Calculated properties

Q: What does r2SCAN+rVV10 give for (Hf0.84Zr0.16)O2 glass (remark: a learned potential made the glass; this method failed its lab check; its conductivities tend to be low)?
A: The AF thermal conductivity at 100 K is 0.426 W m-1 K-1, the AF thermal conductivity at 150 K is 0.592 W m-1 K-1, the AF thermal conductivity at 200 K is 0.719 W m-1 K-1, the AF thermal conductivity at 250 K is 0.812 W m-1 K-1, the AF thermal conductivity at 400 K is 0.960 W m-1 K-1 and the AF thermal conductivity at 500 K is 1.01 W m-1 K-1.

Q: What does r2SCAN+rVV10 give for amorphous Si51H49 at 1.760 g/cm³ (remark: a learned potential made the glass; this method failed its lab check; its conductivities tend to be low)?
A: The Allen-Feldman thermal conductivity at 300 K is 0.445 W m-1 K-1 and the coefficient of thermal diffusivity at 300 K is 0.259 mm²/s.

Q: What does r²SCAN give for amorphous Mo58N33Ti9 (remark: a learned potential made the glass; some cells are partly ordered)?
A: The ρKG(300 K) is 188 μΩ·cm.

Task: estimate the r2SCAN+rVV10 result for amorphous Hf50Sc50 oxide (remark: a learned potential made the glass).
Answer: minimum thermal conductivity κ_min at 300 K from the Cahill model 1.0 W m-1 K-1, high-temperature k_min from the Cahill model 1.2 W m-1 K-1, longitudinal elastic wave speed 5.44 km s⁻¹ and shear wave velocity 2.77 km s⁻¹

Task: estimate the r2SCAN+rVV10 result for amorphous Si64C29O7 at 2.610 g/cm³ (remark: a learned potential made the glass; this method failed its lab check; its conductivities tend to be low).
Answer: Allen-Feldman thermal conductivity at 300 K 0.886 W m-1 K-1 and coefficient of thermal diffusivity at 300 K 0.457 mm²/s

Task: estimate the r2SCAN+rVV10 result for Ge–Se glass (43 at.% Ge and 57 at.% Se) (remark: a learned potential made the glass).
Answer: density 4.59 g/cm3

Task: estimate the r2SCAN+rVV10 result for SnInZrOx glass (Sn:In:Zr = 46:27:27) (remark: a learned potential made the glass).
Answer: clamped-ion relative permittivity 4.38 and static dielectric constant κ 16.6

Q: What does r2SCAN+rVV10 give for amorphous Sn69Zn31 oxide (remark: a learned potential made the glass)?
A: The phonon heat capacity Cv(500 K) in the harmonic approximation is 0.466 J/g·K and the phonon heat capacity Cv(600 K) in the harmonic approximation is 0.481 J/g·K.

Task: estimate the r2SCAN+rVV10 result for amorphous Si79C21 at 2.414 g/cm³ (remark: a learned potential made the glass).
Answer: minimum thermal conductivity κ_min at 300 K from the Cahill model 1.2 W m-1 K-1, high-temperature k_min from the Cahill model 1.5 W m-1 K-1, longitudinal elastic wave speed 8.23 km s⁻¹ and shear wave velocity 5.03 km s⁻¹

Task: estimate the r2SCAN+rVV10 result for Ge–Sb–Te–Se glass (22 at.% Ge, 9 at.% Sb, 45 at.% Te and 24 at.% Se) (remark: a learned potential made the glass).
Answer: clamped-ion relative permittivity 13.2 and static dielectric constant κ 25.5

Task: estimate the r²SCAN result for amorphous Fe67B21W12 (remark: a learned potential made the glass; this method failed its lab check).
Answer: vibrational contribution to the thermal conductivity at 300 K 0.69 W m-1 K-1

Q: What does r2SCAN+rVV10 give for Si0.744N0.256:H glass (10 at.% H, ρ = 2.348 g/cm³) (remark: a learned potential made the glass)?
A: The Young's modulus E is 123.611 GPa, the CN_avg is 3.704, the mean bond distance is 2.110 angstrom, the E_form is -0.230 eV/atom and the pressure P is -1.470 GPa.

Q: What does r2SCAN+rVV10 give for Al-Si-O-N glass (cation ratio Al:Si = 56:44, N/(N+O) = 0.29) (remark: a learned potential made the glass)?
A: The phonon heat capacity Cv(100 K) in the harmonic approximation is 0.215 J/g·K, the phonon heat capacity Cv(150 K) in the harmonic approximation is 0.379 J/g·K, the phonon heat capacity Cv(200 K) in the harmonic approximation is 0.525 J/g·K, the phonon heat capacity Cv(250 K) in the harmonic approximation is 0.648 J/g·K, the phonon heat capacity Cv(300 K) in the harmonic approximation is 0.749 J/g·K and the phonon heat capacity Cv(400 K) in the harmonic approximation is 0.896 J/g·K.

Q: What does r2SCAN+rVV10 give for In-W-O glass (cation ratio In:W = 89:11) (remark: a learned potential made the glass)?
A: The minimum thermal conductivity κ_min at 300 K from the Cahill model is 0.83 W m-1 K-1, the high-temperature k_min from the Cahill model is 0.92 W m-1 K-1, the longitudinal elastic wave speed is 4.65 km s⁻¹ and the shear wave velocity is 2.30 km s⁻¹.

Task: estimate the r2SCAN+rVV10 result for amorphous Sb59Se41 (remark: a learned potential made the glass; this method failed its lab check; its conductivities tend to be low).
Answer: AF thermal conductivity at 100 K 0.148 W m-1 K-1, AF thermal conductivity at 150 K 0.155 W m-1 K-1, AF thermal conductivity at 200 K 0.158 W m-1 K-1, AF thermal conductivity at 250 K 0.159 W m-1 K-1, AF thermal conductivity at 400 K 0.161 W m-1 K-1 and AF thermal conductivity at 500 K 0.161 W m-1 K-1

Task: estimate the r2SCAN with HSE06's shift result for AlHfZrOx glass (Al:Hf:Zr = 49:38:13) (remark: a learned potential made the glass).
Answer: calculated Tauc bandgap Eg 5.521 eV and real part of the refractive index at 633 nm 1.937